Computed values

Crystal; Space group; Method; E_form [eV atom⁻¹]
Zn2InGa; P4/mmm; hybrid DFT (HSE06); 0.1